Calculated properties

## Ba3FeSn2O9 (space group P-3m1, #164), neutral O interstitial, 30-atom cell, from the pure elements
vdW-DF-cx results
remark: doubtful: it includes the strain energy of another functional's geometry
ΔEf: 1.5 eV

## CaPd2Ga3 (space group P6/mmm, #191), neutral Ca interstitial, 36-atom cell, from the pure elements
SG4 results
remark: doubtful: it includes the strain energy of another functional's geometry
ΔEf: 1.3 eV

## Ta6Nb2CN3 (space group P2/m, #10), neutral Ta vacancy (site 1 of 3), 24-atom cell, from the pure elements
HSE results
remark: doubtful: it includes the strain energy of another functional's geometry
ΔEf: 4.5 eV

## Mn2SnS6 (space group C2/m), neutral S vacancy (next to 3 Mn), 27-atom cell, from the pure elements
HSE results
remark: doubtful: it includes the strain energy of another functional's geometry
ΔEf: 0.2 eV

## WMo2Se6, neutral Se-on-Mo antisite (site 1 of 2) in a sheet, 27-atom cell, from the pure elements
PET-OMat-S (machine-learned potential) results
ΔEf: 4.7 eV

## Ga8PAs4Sb3 (space group Cm, #8), neutral As vacancy (site 4 of 4), 32-atom cell, from the pure elements
HSE results
remark: doubtful: it includes the strain energy of another functional's geometry
ΔEf: 3.3 eV

## BaCu2Al3 (space group Cmcm, #63), neutral Ba vacancy, 24-atom cell, from the pure elements
r²SCAN results
ΔEf: 2.2 eV

## La2YSc (space group Cm, #8), neutral La vacancy (site 2 of 2), 36-atom cell, from the pure elements
PET-MAD-S 1.6 (machine-learned potential) results
ΔEf: 1.4 eV

## TiRhCu4 (space group F-43m, #216), neutral Rh vacancy, 24-atom cell, from the pure elements
DFT-LDA results
remark: doubtful: it includes the strain energy of another functional's geometry
ΔEf: 2.6 eV

## W2MoCo3 (space group Pmm2), neutral Mo vacancy, 36-atom cell, from the pure elements
optB88-vdW results
remark: doubtful: it includes the strain energy of another functional's geometry
ΔEf: 2.0 eV

## MgInCl3 (space group Pm-3m, #221), neutral antisite Cl on the In sublattice, 40-atom cell, from the pure elements
PET-OMat-S (machine-learned potential) results
remark: doubtful: the cell's symmetry or starting geometry may have kept it from a lower structure
ΔEf: 2.9 eV

## MgSc3N (space group Pm-3m, #221), neutral Mg vacancy, 35-atom cell, from the pure elements
GGA-PBEsol results
ΔEf: 2.1 eV

## Cs4BeP2 (space group R-3m, #166), neutral Cs vacancy (11-fold site), 28-atom cell, from the pure elements
r²SCAN results
ΔEf: 1.8 eV

## La3Sb2S (space group P-3m1, #164), neutral antisite S on the Sb sublattice, 24-atom cell, from the pure elements
GGA-PBEsol results
ΔEf: -1.7 eV

## W3MoSe5Te3 (space group P1, #1), neutral antisite Se on the Te sublattice (next to 3 W), 24-atom cell, from the pure elements
MS2 results
remark: doubtful: it includes the strain energy of another functional's geometry
ΔEf: -0.7 eV

## Rb2MgZnF6 (space group P4/mmm, #123), neutral Rb vacancy, 30-atom cell, from the pure elements
SOGGA results
remark: doubtful: it includes the strain energy of another functional's geometry
ΔEf: 6.1 eV